Computed values

| Compound | Symmetry | Case | Functional | Remark | Result |
|---|---|---|---|---|---|
| clean α-Al₂O₃(0001) surface | - | F atom (bonded to Xe, and to Al of the surface) of intact adsorbed XeF2, 0.73 nm⁻² coverage | r2SCAN ΔSCF on r2SCAN+rVV10 geometries | its lab check passed, but had no case like this; at best metastable, as a reacted form is lower; less sure, as electrons probably drifted into a level that the hole pulls down | F 1s core ionization energy (relative to the vacuum level of the surface with no adsorbate, calibrated using one experimental peak) 690.87 eV |
| Re | P63/mmc | interstitial H, under 1 bar of H2, if no compound forms | r2SCAN+rVV10 on rescaled r2SCAN geometries | - | log10 of the hydrogen solubility (atoms per host atom) at 100 °C -4.2; log10 of the hydrogen solubility (atoms per host atom) at 400 °C -3.8; log10 of the hydrogen solubility (atoms per host atom) at 800 °C -3.6 |
| carbon substituted for silicon at the coincidence interface between silicon-terminated CoSi₂(111) and nitrogen-terminated WC-structured TaN(0001) | - | area per solute 0.86 nm², supercell with 7:12 surface cells, rotation angle 10.9°, in-plane strains in TaN of -2.2% and -2.2% | DFT (PBEsol) | the same calculation in r2SCAN missed its lab check; an idealized interface, with no sites tried inside the TaN; a lower structure may exist; the clean interface may be only metastable; the conductor would break within itself first; the fracture surfaces are metastable | solute-induced change in the work of separation per solute atom in the Rice-Wang model, solute on the CoSi₂ side after fracture (negative = embrittling) 0.23 eV |
| N interstitial at the Σ3 (112)[11̄0] symmetric tilt grain boundary in CsCl-type RuAl | - | 0.87 nm² per solute atom | DFT (PBEsol) | not checked against measurements | minimum segregation energy over all sites, referenced to an interstitial site in bulk RuAl (negative = attractive) -1.06 eV |
| wurtzite GaN | P63mc | Mn on Ga's site, charge -1, 5 unpaired electrons, no free-carrier scattering, 1e20 defects/cm³, 300 K, relaxation-time approximation | HSE06 (partly with r2SCAN force constants) + T-matrix and Boltzmann transport | the same calculation in r2SCAN missed its lab check on dopants that give free carriers; the defect's scattering is probably a little low; leaves out scattering by the defect's spin or reorientation | frequency below which phonons contribute 50% of κL 2.7 THz; phonon MFP Λ at κ_cum/κL = 50% 550 nm |
| single Au adatom at a square-microfacet (A-type) step on the Ni(111) surface | - | - | r2SCAN+rVV10 | - | adsorption energy difference between the foot of the step and the terrace (step minus terrace, negative if the step is favored) -0.724 eV |
| zinc-blende Ge₀.₅Si₀.₅ | F4̄3m, cubic | Fᵢ defect, ordered cell, defect charge -1 | DFT (PBEsol) | - | d(F–Ge) for the 4th–6th nearest Ge atoms 2.91 Å; radial spring constant between fluorine and the 4th to 6th closest germanium atoms 0.7 eV/Å² |
| single gas-phase pair of neutral C and La atoms | - | for the lowest-energy unrestricted determinant found | scalar-relativistic r2SCAN | - | 2M_S at R = 0.45 Å 1; 2M_S at R = 0.5 Å 1; 2M_S at R = 0.6 Å 1; 2M_S at R = 0.7 Å 1; 2M_S at R = 0.8 Å 1; 2M_S at R = 0.9 Å 1 |
| disordered RuO2 layer on Ru(0001), with 3.8 OH per nm² (a model of ruthenium's native oxide) | - | reaction Ru(tmm)(CO)3 → Ru(tmm)(CO)2* + CO* (and then CO leaves to the gas; Ru(tmm)(CO)3 = tricarbonyl(trimethylenemethane)ruthenium), 1.57 nm² cell | RPBE//r2SCAN+rVV10 | not checked against measurements; its electronic state is in doubt; one patch of a glass that a learned potential made | annealed-surface reaction energy, separated reactants to adsorbed products 1.49 eV; overall reaction energy, separated reactants to separated products (annealed surface) 2.00 eV; byproduct desorption energy, E_des 0.51 eV |
| copper (Cu) | Fm3̄m, cubic | brittle cleavage along a (111) sheet of Re solutes occupying Cu lattice sites, Re coverage 4.52 atoms nm⁻² or 1 per 4 primitive 1×1 cells, no net cell charge, cleavage through a 2.06 Å interlayer gap | DFT (r2SCAN) | this method missed its lab check | change in relaxed cleavage energy per rhenium atom (energy of segregation from the crystal to the cleaved surface, negative means embrittlement) 0.39 eV; relaxed (W_sep − W_sep,pure)/W_sep,pure 9.0 % |
| Zn solute at the Σ13 (314̄0)/[0001] symmetrical tilt grain boundary of hcp Ru | - | 0.83 nm² per solute atom | DFT (PBEsol) | only its sign in r2SCAN was checked against measurements | Rice-Wang change in work of separation per solute atom, solute at its most stable site on either fracture surface (negative if embrittling) -1.28 eV |
| amorphous oxide of In and Zn in the atomic ratio 5:1 | - | In atom (bonded to 6 O; 3.63 Å from the defect) at an O vacancy (charge +2; the missing O was bonded to 3 In and 1 Zn; nearest metals Zn at 2.5 Å, In at 2.6 Å, In at 2.7 Å, In at 2.7 Å and In at 3.0 Å) | DFT (r2SCAN) | such values missed their lab check, which had only other elements; a learned potential made the glass; the sign means little, as η is near 1 | C_Q (e²qQ/h) of ¹¹⁵In -220 MHz; asymmetry parameter of the nuclear quadrupole interaction 0.99 |
| amorphous HfO2 with 6.7 OH per nm² | - | reaction Hf(NMe2)4 → HfC8H24N4(H)* (in which the surface's O-H bond parts, with what it took from the surface in brackets; Hf(NMe2)4 = tetrakis(dimethylamido)hafnium) at a full inhibitor layer of butylamine (bound by BuNH2 + OH* → C4H10N* + H2O; 4.2 per nm²), 1.19 nm² cell, gas at 10 Pa | transition-state theory on r2SCAN+rVV10 | not checked against measurements; an unconfirmed saddle; one patch of a glass that a learned potential made; with estimated vibrations | Arrhenius activation energy Ea with the adsorbed state as initial state, T = 250 °C 0.90 eV; base-10 logarithm of the Arrhenius A factor for reaction from the adsorbed precursor state in s⁻¹ at 250 °C 9.9; log10 of the first-order rate constant for reaction of the adsorbed species, in s⁻¹, at 250 °C 1.3; log10 of the forward turnover frequency in s⁻¹ at 250 °C, neglecting the reverse reaction -11.0 |
| clean tantalum (110) surface | - | ordered monolayer of the carboxylic acid C19H38O2 (R-COOH → RCOO* + ½ H2, R = octadecyl) | r2SCAN+rVV10 on rev-vdW-DF2 geometries | this kind of calculation missed its lab check; at one density or more, a carboxylate has bent over, and binds through its carbon too | grafting density giving the lowest per-molecule energy (of 3.72, 4.35 and 5.21) 4.35 molecules/nm² |
| pristine W(110) | - | reaction [CHO2]* + Hf(NMe2)4 → NMe2* + [CHO2]Hf(NMe2)3* (Hf(NMe2)4 = tetrakis(dimethylamido)hafnium) at a full inhibitor layer of HCOOH (bound by HCOOH → CHO2* + ½ H2; 7.4 per nm²), supercell area of 1.48 nm² | r2SCAN+rVV10 | not checked against measurements; from a constrained structure, not a true saddle | transition-state level, with the zero of energy at the separated reactants 3.92 eV; activation barrier from the adsorbed state 5.14 eV |
| (Sc, F) co-doped anatase TiO₂ (2 Sc_Ti + 2 F_O in 8 f.u.) | - | lowest in energy of the arrangements tried, relaxed to σij = 0, C2/m space group, ideal anatase frame with a ≤ b, one domain, fixed-strain response at 0 K | DFT (PBEsol) | the same calculation in r2SCAN+rVV10 missed its lab check | Tr(ε_static)/3 34.0; static dielectric constant along a 40.0; total (electronic + ionic) dielectric constant along b 43.8; c-axis static dielectric constant 18.1 |
| amorphous oxide of In and Ga in the atomic ratio 1:1 | - | In atom (with a share of the trapped electrons; neighbours O at 2.11, 2.20, 2.27 and 2.41 Å; nearest metal In at 2.93 Å; 3.32 Å from the defect) at interstitial H (charge -1; as a hydroxyl; nearest metals Ga at 2.5 Å, In at 2.6 Å, Ga at 2.8 Å, In at 3.2 Å and In at 3.3 Å) | LAK on r2SCAN geometries | such values missed their lab check, which had only other elements; a learned potential made the glass; metals trap two of the electrons, and in HSE06 such forms are almost never as stable as charge +1 | C_Q (e²qQ/h) of ¹¹⁵In 307 MHz; asymmetry parameter of the nuclear quadrupole interaction 0.04 |
| a-TiO₂ (4.1 OH/nm²) | - | tricarbonyl(1,3-cyclohexadiene)ruthenium adsorbed, supercell area of 1.46 nm² | transition-state theory on r2SCAN+rVV10 | not checked against measurements; one patch of a glass that a learned potential made | Arrhenius activation energy for molecular desorption (250 °C) 0.82 eV; log₁₀ of the Arrhenius prefactor for desorption of the intact molecule, in s⁻¹, at 250 °C 18.1; log10 of the molecular desorption rate constant in s⁻¹ at 150 °C 8.3; log10 of the molecular desorption rate constant in s⁻¹ at 250 °C 10.2; log10 of the molecular desorption rate constant in s⁻¹ at 350 °C 11.5; log10 of the molecular desorption rate constant in s⁻¹ at 450 °C 12.3 |
| wurtzite GaN co-doped with Be (12.5% of cation sites) and Si (12.5% of cation sites) | - | unstressed single-domain crystal, disorder represented by a single Ga₃₆Be₆Si₆N₄₈ quasirandom cell | hybrid DFT (HSE06) | not checked against measurements | C11 380 GPa; C12 130 GPa; C13 96 GPa; C33 392 GPa; C44 107 GPa |
| B-tantala | - | Ce_Ta defect, optimal growth conditions for doping, Ce at -9.16 eV and Ta at -8.07 eV on a chemical-potential scale where the pure elements are 0 | r2SCAN with HSE06 band edges | the defect may not keep this charge in a larger cell; not checked against measurements | formation energy at the VBM for charge state -3 13.62 eV |
| amorphous indium gallium zinc oxide with an atomic ratio of In:Ga:Zn = 1:1:2 | - | O atom (bonded to 3 In at 2.03 to 2.13 Å), defect-free quenched configuration #1 | r2SCAN with semicore states | such values missed their lab check; a learned potential made the glass | ¹⁷O QCC (C_Q) 5.80 MHz |
| Si(100)-(2×1) with coadsorbed OH and H (one pair per dimer, all OH along one edge of the dimer row) | - | band of the N-C stretch of CH3 bonded to N (mixed with the N-C stretch of CH2 bonded to C and N; skeletal bend at Hf bonded to three N and O; the higher in wavenumber of 2 such; 2 modes per cell) at the reacting site after the step O-H* + Hf(NEtMe)4 → O-Hf(NEtMe)3* + HNEtMe, simulation cell of 1.2 nm² | DFT (PBEsol) | not checked against measurements; the product may have lower forms | surface-normal component of the infrared intensity per cell 25 km/mol |
| amorphous In-Ga-Zn oxide (In:Ga:Zn = 2:3:1) | - | O atom (bonded to 3 Ga; 2.63 Å from the defect) at an O vacancy holding two H (charge 0; as two H on metals; the missing O was bonded to 1 In and 2 Ga; nearest metals Ga at 1.8 Å, In at 2.1 Å, Ga at 2.5 Å, Zn at 3.3 Å and Ga at 3.4 Å) | DFT (r2SCAN) | not checked against measurements; a learned potential made the glass; with the core hole its sign may differ | O 1s binding energy shift without final-state effects, relative to the O average in the defect-free film -0.71 eV; initial-state contribution to the O 1s binding energy shift, referenced to the same atom with no defect present 0.02 eV |
| Cu adatom on pseudomorphic 2 ML Ru/Ir(111) | - | - | RPBE | the same calculation in r2SCAN+rVV10 missed its lab check on metal adatoms; the added element's arrangement is assumed | energy of adsorption from the free atom (negative for stable adsorption) -2.686 eV |